Simulation summary

| Compound | Symmetry | System | Functional | Result |
|---|---|---|---|---|
| Cu₂MnI₄ | Fmm2 | constrained to the Cu₂CoI₄ lattice | r²SCAN | mean nearest-neighbor separation 2.611 Å; average Mn-site bond length (4 nearest neighbors) 2.692 Å |
| Pt₃PdNi₄ | Pmm2 | - | GGA-PBEsol | ρ 14.96 g/cc; mean nearest-neighbor separation 2.519 Å; lattice parameter a 2.668 Å; cell length b 3.602 Å; cell length c 10.70 Å; average Pt-site bond length (12 nearest neighbors) 2.667 Å |